DFT results

## zero-bias junction of w-Al0.67Sc0.33N(0001) with Ti-terminated TiN(111) on both sides, 8 cation planes thick, ordered alloy with zigzag chains of the rarer cation, rock-salt TiN strained to fit the film, abrupt single-domain model, with 1 N added for each outermost cation at its top interface, polarized toward the top interface, at the interface that the polarization points away from
r²SCAN+rVV10 results
remark: not checked against measurements; the electrode is strained by up to 5.6%
density of atomic contacts across the interface between film-side N and electrode-side Ti: 25.3 per nm²
smallest interatomic separation between film-side N and electrode-side Ti: 2.19 Å
avg. contact length, film N to electrode Ti: 2.30 Å
density of atomic contacts across the interface between film-side Al and electrode-side Ti: 14.5 per nm²
smallest interatomic separation between film-side Al and electrode-side Ti: 2.63 Å
avg. contact length, film Al to electrode Ti: 2.87 Å